α-quartz SiO2(0001), geminal silanol density 9.7 nm⁻², band of the antisymmetric Si-O stretch of OH bonded to Si (mixed with the bend of OH bonded to Si; 2 modes per cell) at the reacting site before the step O-H* + HfCl4 → O-HfCl3* + HCl, computational cell 1.4 nm² in area by r2SCAN+rVV10 (remark: such values missed their lab check in r2SCAN+rVV10) -> lowest harmonic frequency in the band 951 cm^-1, harmonic frequency ω of the band's highest-frequency mode 961 cm^-1